First-principles data

When rhombohedral Ti<sub>4</sub>TaC<sub>5</sub> in #166 is calculated with GGA-PBEsol, the theoretical energy band gap is 0.00 eV.
When YSc2N3 in P-3m1 (+2% biaxial strain in the (10-10) plane, other dimensions held) is calculated with GGA-PBEsol, the near-Fermi-level density of states (DOS, window half-width ≈ 0.2 eV) is 0.025 states/eV per atom, the ΔE vs. the undeformed cell is 13.90 meV/atom and the mean in-plane stress σ<sub>∥</sub> (positive = tensile) is 8.927 GPa.
When monoclinic PtPdNi<sub>2</sub>Si<sub>4</sub> in #6 (-2.4% (010) biaxial strain) is calculated with GGA-PBE, the mean atomic volume is 13.6 Å³ per atom.
When Ba2BiNbO6 in I4/m is calculated with TPSS, the orientationally averaged effective hole mass (harmonic average) is 0.396 m_e.
We ran SCAN on Ag6SbAsO8 in P23 and found that its mean atomic volume is 14.8 Å³ per atom.
We ran GGA-PBEsol on orthorhombic HfZrTi<sub>2</sub>Si<sub>4</sub> in #47 and found that its unit-cell parameter a is 3.743 angstrom, its cell parameter along the b axis is 4.433 angstrom, its cell parameter along the c axis is 7.600 angstrom, its mass density is 6.292 g/cm³ and its mean NN distance is 2.631 angstrom.
When rhombohedral Li<sub>2</sub>SbNbO<sub>6</sub> in #148 (under uniaxial strain of +1.5% in the [0001] direction, other dimensions fixed) is calculated with GGA-PBE, the lowest optical phonon frequency at Γ (imaginary shown as negative) is 152.7 cm⁻¹.
When EuAgBi in P63/mmc (+3% biaxial strain in the (0001) plane, other dimensions held) is calculated with PET-OMat-S (machine-learned potential), the ΔE vs. the undeformed cell is 19.61 meV/atom and the mean in-plane stress σ<sub>∥</sub> (positive = tensile) is 3.368 GPa.